Simulation summary

Compound & Case & Method & Remark & Result \\
\hline
clean W(110) & reaction [CH3S]* + Hf(NMe2)4 → NMe2* + [CH3S]Hf(NMe2)3 (Hf(NMe2)4 = tetrakis(dimethylamido)hafnium) at a full inhibitor layer of methanethiol (bound by MeSH → CH3S* + ½ H2; 8.1 per nm²), less one molecule per cell,, cell footprint 1.48 nm², gas pressure set to 10 Pa & transition-state theory on r²SCAN+rVV10 & not checked against measurements; an inhibitor lifts off the surface, over an unknown barrier; from a constrained structure, not a true saddle; the final products' energy is unknown; the reference layer relaxed to a lower form; with estimated vibrations & log10 of the site-normalized net reaction rate in s⁻¹ at 150 °C, with competing channels neglected -37.3; log10 of the site-normalized net reaction rate in s⁻¹ at 250 °C, with competing channels neglected -31.5; log10 of the site-normalized net reaction rate in s⁻¹ at 350 °C, with competing channels neglected -27.5 \\
amorphous HfO2 with 6.7 OH per nm² & reaction [C4H9O3P]H* + Hf(NMe2)4 → [C4H9O3P]Hf(NMe2)3* + HNMe2 (Hf(NMe2)4 = tetrakis(dimethylamido)hafnium) at a full inhibitor layer of butylphosphonic acid (bound by BuPO3H2 + OH* → PC4H10O3* + H2O; 3.3 per nm²), less one molecule per cell,, 1.19 nm² cell, gas at 10 Pa & transition-state theory on r²SCAN+rVV10 & not checked against measurements; from a constrained structure, not a true saddle; one patch of a glass that a learned potential made; the top may be a constrained point on the way into the layer; the true top may be higher; with estimated vibrations & log10 of the site-normalized net reaction rate in s⁻¹ at 150 °C, with competing channels neglected -0.3; log10 of the site-normalized net reaction rate in s⁻¹ at 250 °C, with competing channels neglected -1.5; log10 of the site-normalized net reaction rate in s⁻¹ at 350 °C, with competing channels neglected -2.3 \\
Cu$_2$O(100) with bridging OH at an areal density of 5.6/nm², standing in for copper's native oxide & reaction O-[C4H12NSi]* + Ru(EtCp)2 → O-Ru(EtCp)* + [C4H12NSi]EtCp (Ru(EtCp)2 = bis(ethylcyclopentadienyl)ruthenium) at a full inhibitor layer of bis(dimethylamino)dimethylsilane (bound by SiMe2(NMe2)2 + H* → SiC4H12N* + C2H7N; 1.4 per nm²), less one molecule per cell,, cell footprint 1.43 nm², gas pressure set to 10 Pa & transition-state theory on optB88-vdW//r²SCAN+rVV10 & not checked against measurements; from a constrained structure, not a true saddle; the final products' energy is unknown; with estimated vibrations & log10 of the site-normalized net reaction rate in s⁻¹ at 150 °C, with competing channels neglected -42.1; log10 of the site-normalized net reaction rate in s⁻¹ at 250 °C, with competing channels neglected -32.8; log10 of the site-normalized net reaction rate in s⁻¹ at 350 °C, with competing channels neglected -27.6 \\
amorphous SiO2 with 4.1 OH per nm² & reaction [C7H17NO2Si]H* + HfCl4 → [C7H17NO2Si]HfCl3* + HCl at a full inhibitor layer of (3-aminopropyl)triethoxysilane (bound by APTES + H* → SiC7H18NO2* + C2H6O; 1.4 per nm²), less one molecule per cell,, 1.45 nm² cell, gas at 10 Pa & transition-state theory on HSE06-D3(BJ)//r²SCAN+rVV10 & not checked against measurements; no saddle was found; one patch of a glass that a learned potential made; the products lie above the transition state; the slab has a lower form; with estimated vibrations & log10 of the site-normalized net reaction rate in s⁻¹ at 150 °C, with competing channels neglected -15.3; log10 of the site-normalized net reaction rate in s⁻¹ at 250 °C, with competing channels neglected -9.9; log10 of the site-normalized net reaction rate in s⁻¹ at 350 °C, with competing channels neglected -6.2 \\
bare Mo(110) & reaction [C4H9S]* + MoCp2H2 → H* + [C4H9S]MoH(C5H5)2 (MoCp2H2 = bis(cyclopentadienyl)dihydridomolybdenum) at a full inhibitor layer of butanethiol (bound by BuSH → C4H9S* + ½ H2; 5.9 per nm²), 1.54 nm² cell, gas at 10 Pa & transition-state theory on optB88-vdW//r²SCAN+rVV10 & not checked against measurements; a higher saddle may lie on the way; from a constrained structure, not a true saddle; other bonds change too; the top may be a constrained point on the way into the layer; with estimated vibrations & log10 of the site-normalized net reaction rate in s⁻¹ at 150 °C, with competing channels neglected -59.7; log10 of the site-normalized net reaction rate in s⁻¹ at 250 °C, with competing channels neglected -48.5; log10 of the site-normalized net reaction rate in s⁻¹ at 350 °C, with competing channels neglected -40.9 \\
amorphous Si$_3$N$_4$ film surface with NH$_2$ and NH site densities of 4.3 and 4.3 nm⁻², respectively & reaction N-H* + Hf(MeCp)2Me(OMe) → N-Hf(MeCp)2(OMe)* + CH4 (Hf(MeCp)2Me(OMe) = methoxo(methyl)bis(methylcyclopentadienyl)hafnium), cell footprint 1.16 nm², gas pressure set to 10 Pa & transition-state theory on ωB97M-V//r²SCAN+rVV10 & r2SCAN+rVV10 missed its lab check on sticking probabilities; its edge-sharing tetrahedra may be unusually reactive; one patch of a glass that a learned potential made; the slab has a lower form; with estimated vibrations & log10 of the site-normalized net reaction rate in s⁻¹ at 150 °C, with competing channels neglected -4.3; log10 of the site-normalized net reaction rate in s⁻¹ at 250 °C, with competing channels neglected -4.3; log10 of the site-normalized net reaction rate in s⁻¹ at 350 °C, with competing channels neglected -4.4; log10 of the site-normalized net reaction rate in s⁻¹ at 450 °C, with competing channels neglected -4.4 \\
bare TiN(100) slab & reaction WOCl4 → WOCl3* + Cl*, cell footprint 1.16 nm², gas pressure set to 10 Pa & transition-state theory on optB88-vdW//r²SCAN+rVV10 & r2SCAN+rVV10 missed its lab check on sticking probabilities; the product can fall back, so it assumes a further step that takes 1 s & log10 of the site-normalized net reaction rate in s⁻¹ at 150 °C, with competing channels neglected 0.7; log10 of the site-normalized net reaction rate in s⁻¹ at 250 °C, with competing channels neglected 0.6; log10 of the site-normalized net reaction rate in s⁻¹ at 350 °C, with competing channels neglected 0.6; log10 of the site-normalized net reaction rate in s⁻¹ at 450 °C, with competing channels neglected 0.5 \\
clean Cu(111) & reaction SiMe2(nOct)(NMe2) → C12H28NSi* + H* (by C-H scission; SiMe2(nOct)(NMe2) = (dimethylamino)dimethyl(octyl)silane), cell footprint 1.48 nm², gas pressure set to 10 Pa & transition-state theory on rev-vdW-DF2//r²SCAN+rVV10 & this method missed its lab check on sticking probabilities; assumes that the H is carried off; crowded by its periodic images & log10 of the site-normalized net reaction rate in s⁻¹ at 150 °C, with competing channels neglected -1.8; log10 of the site-normalized net reaction rate in s⁻¹ at 250 °C, with competing channels neglected -2.2; log10 of the site-normalized net reaction rate in s⁻¹ at 350 °C, with competing channels neglected -2.6; log10 of the site-normalized net reaction rate in s⁻¹ at 450 °C, with competing channels neglected -2.8 \\
clean Ru(0001) & reaction RuO4 → RuO3* + O* at a full inhibitor layer of pyridine (bound by pyridine → pyridine*; 2.5 per nm²), less one molecule per cell,, cell footprint 1.57 nm², gas pressure set to 10 Pa & transition-state theory on optB88-vdW//r²SCAN+rVV10 & not checked against measurements; from a constrained structure, not a true saddle; its electronic state is in doubt; with estimated vibrations & log10 of the site-normalized net reaction rate in s⁻¹ at 150 °C, with competing channels neglected 4.3; log10 of the site-normalized net reaction rate in s⁻¹ at 250 °C, with competing channels neglected 4.3; log10 of the site-normalized net reaction rate in s⁻¹ at 350 °C, with competing channels neglected 4.2 \\
amorphous Al2O3 with 7.2 OH per nm² & reaction C5H9O2* + H2 → tBuCOOH + H* at a full inhibitor layer of pivalic acid (bound by tBuCOOH + OH* → C5H9O2* + H2O; 3.6 per nm²), 1.11 nm² cell, gas at 10 Pa & transition-state theory on HSE06-D3(BJ)//r²SCAN+rVV10 & r2SCAN+rVV10 missed its lab check on layers' densities and losses; a higher saddle may lie on the way; one patch of a glass that a learned potential made; the loss may only thin the layer; the slab has a lower form & log10 of the site-normalized net reaction rate in s⁻¹ at 150 °C, with competing channels neglected -16.3; log10 of the site-normalized net reaction rate in s⁻¹ at 250 °C, with competing channels neglected -11.6; log10 of the site-normalized net reaction rate in s⁻¹ at 350 °C, with competing channels neglected -8.6; log10 of the site-normalized net reaction rate in s⁻¹ at 450 °C, with competing channels neglected -6.7 \\
amorphous MoO3 with 4.1 OH per nm² (a model of molybdenum's native oxide) & reaction MoCl5 → MoCl4* + Cl* at a full inhibitor layer of ethanol (bound by EtOH + OH* → C2H5O* + H2O; 3.4 per nm²), less one molecule per cell,, 1.46 nm² cell, gas at 10 Pa & transition-state theory on rev-vdW-DF2//r²SCAN+rVV10 & not checked against measurements; from a constrained structure, not a true saddle; one patch of a glass that a learned potential made; the product can fall back, so it assumes a further step that takes 1 s; the top may be a constrained point on the way into the layer; with estimated vibrations & log10 of the site-normalized net reaction rate in s⁻¹ at 250 °C, with competing channels neglected -2.0; log10 of the site-normalized net reaction rate in s⁻¹ at 400 °C, with competing channels neglected -4.8; log10 of the site-normalized net reaction rate in s⁻¹ at 550 °C, with competing channels neglected -6.6 \\
clean Co(0001) & reaction Hf(NO3)4 → HfN4O12* (with its ring open), cell footprint 0.84 nm², gas pressure set to 10 Pa & transition-state theory on rev-vdW-DF2//r²SCAN+rVV10 & this method missed its lab check on sticking probabilities; a lower path may exist; a lower, reacted state exists & log10 of the site-normalized net reaction rate in s⁻¹ at 150 °C, with competing channels neglected 4.1; log10 of the site-normalized net reaction rate in s⁻¹ at 250 °C, with competing channels neglected 4.0; log10 of the site-normalized net reaction rate in s⁻¹ at 350 °C, with competing channels neglected 4.0; log10 of the site-normalized net reaction rate in s⁻¹ at 450 °C, with competing channels neglected 4.0 \\
amorphous WO$_3$ slab with a surface OH density of 4.1 per nm², modeling the native oxide on tungsten & reaction OH* + BuPO3H2 → O2P(OH)Bu* + H2O (BuPO3H2 = butylphosphonic acid), cell footprint 1.46 nm², gas pressure set to 10 Pa & transition-state theory on HSE06-D3(BJ)//r²SCAN+rVV10 & r2SCAN+rVV10 missed its lab check on sticking probabilities; an upper limit; from a constrained structure, not a true saddle; one patch of a glass that a learned potential made; with estimated vibrations & log10 of the site-normalized net reaction rate in s⁻¹ at 150 °C, with competing channels neglected -0.1; log10 of the site-normalized net reaction rate in s⁻¹ at 250 °C, with competing channels neglected 1.9; log10 of the site-normalized net reaction rate in s⁻¹ at 350 °C, with competing channels neglected 1.2; log10 of the site-normalized net reaction rate in s⁻¹ at 450 °C, with competing channels neglected 0.6 \\
amorphous TiO$_2$ with 4.1 OH/nm² & reaction [C2H5O]* + MoO2Cl2 → Cl* + [C2H5O]MoO2Cl at a full inhibitor layer of ethanol (bound by EtOH + OH* → C2H5O* + H2O; 4.1 per nm²), less one molecule per cell,, cell footprint 1.46 nm², gas pressure set to 10 Pa & transition-state theory on r²SCAN+rVV10 & not checked against measurements; in the adsorbed product the ligand only bridges to the surface; no saddle was found; one patch of a glass that a learned potential made; the products lie above the transition state; with estimated vibrations & log10 of the site-normalized net reaction rate in s⁻¹ at 250 °C, with competing channels neglected 4.1; log10 of the site-normalized net reaction rate in s⁻¹ at 400 °C, with competing channels neglected 4.1; log10 of the site-normalized net reaction rate in s⁻¹ at 550 °C, with competing channels neglected 4.1 \\
hydroxylated m-ZrO$_2$(-111), bridging OH coverage 4.5 nm⁻² & reaction [C6H5N]H* + HfCl4 → [C6H5N]HfCl3* + HCl at a full inhibitor layer of aniline (bound by aniline + OH* → C6H6N* + H2O; 2.3 per nm²), cell footprint 1.33 nm², gas pressure set to 10 Pa & transition-state theory on rev-vdW-DF2//r²SCAN+rVV10 & not checked against measurements; a higher saddle may lie on the way; from a constrained structure, not a true saddle; the true top may be higher; with estimated vibrations & log10 of the site-normalized net reaction rate in s⁻¹ at 150 °C, with competing channels neglected 0.4; log10 of the site-normalized net reaction rate in s⁻¹ at 250 °C, with competing channels neglected 0.6; log10 of the site-normalized net reaction rate in s⁻¹ at 350 °C, with competing channels neglected 0.4 \\
amorphous Ta2O5 with 4.7 OH per nm² & reaction O-H* + MoO2Cl2 → O-MoO2Cl* + HCl at a full inhibitor layer of acetic acid (bound by AcOH + OH* → C2H3O2* + H2O; 3.9 per nm²), less one molecule per cell,, 1.27 nm² cell, gas at 10 Pa & transition-state theory on rev-vdW-DF2//r²SCAN+rVV10 & not checked against measurements; from a constrained structure, not a true saddle; one patch of a glass that a learned potential made; other bonds change too; the slab has a lower form; with estimated vibrations & log10 of the site-normalized net reaction rate in s⁻¹ at 250 °C, with competing channels neglected 0.1; log10 of the site-normalized net reaction rate in s⁻¹ at 400 °C, with competing channels neglected -0.3; log10 of the site-normalized net reaction rate in s⁻¹ at 550 °C, with competing channels neglected -0.5 \\